First-principles data

Task: estimate the revPBE result for PtPdSi (space group I4̄m2, tetragonal).
Answer: density of electronic states g(E) within roughly 0.2 eV on either side of the Fermi level 0.423 states/eV per atom and average electron speed at the Fermi level 6.890 10⁵ m/s